DFT results

Fe2CrAl (space group F-43m, #216) / Meep, on r2SCAN / ER of the wire-grid polarizer (WGP) at 193 nm 24.7 dB / wire-grid transmittance T at λ = 193 nm 29 %
(10-12) Pt2Si3 surface (space group P63/mmc, #194) / DFT-r2SCAN (remark: perhaps lowered by a distortion) / surface energy per unit area 1.21 J m⁻²
Ca2ZrO4 (space group Pbam, #55) / r2SCAN, of the electrons alone, at long wavelengths / optical anisotropy Δn 0.092 / optical index n 1.957
(210) Tl2Ru2O7 pyrochlore surface / DFT-r2SCAN / surface energy per unit area 1.08 J m⁻²
(10-11) ZrRh6Ge4 surface (space group P-6m2, #187) / DFT-r2SCAN / surface energy per unit area 1.70 J m⁻²
Mg2Fe3Al (space group R-3m, #166) / DFT-r2SCAN / bulk modulus B_0 91 GPa
Sr4BiNTe (space group P4/nmm, #129), temperature: 600, carriers: holes, doping: 19 / DFT-r2SCAN / hole drift mobility along the second-best axis at T = 600 K from AMSET 7 cm² V⁻¹ s⁻¹ / fraction of hole scattering due to polar phonons in the pure crystal at 600 K 99 % / inverse hole lifetime due to polar phonons in the impurity-free crystal at 600 K 332.2 per ps / hole mobility at p = 10¹⁹ cm⁻³ and 600 K (AMSET) 5 cm² V⁻¹ s⁻¹ / AMSET electrical conductivity at 600 K for a hole concentration of 10¹⁹ cm⁻³ 7 S/cm / AMSET best-axis power factor S²σ at optimal hole doping at 600 K 5.7 μW/(cm K²)
Ag2ZnSiTe4 (space group I-4, #82), temperature: 600, bands: hse06, carriers: holes, doping: 19 / phonons at Γ and the response to a field (r2SCAN+rVV10) / relative permittivity ε_r (static, AMSET input) 11.1 / effective phonon energy for polar optical scattering 22 meV
SrBiSb (space group Cmcm, #63) / r2SCAN+rVV10 / formation energy per atom -0.77 eV/atom
LaAg2Sb2 (space group P4/nmm), (001) surface / r2SCAN+rVV10 / E_vac − E_F 3.94 eV
ordered Zr0.25Ti0.75 (space group P63/mmc, #194) / DFT-r2SCAN / volume 18.9 Å^3/atom
Ba2InGaO5 (space group Imma) / DFT-r2SCAN / mass per unit volume 6.33 g/cm³ / formation energy ΔE_cp relative to the most competing phases -27 meV atom⁻¹ / crystal binding energy relative to isolated atoms 5.09 eV/atom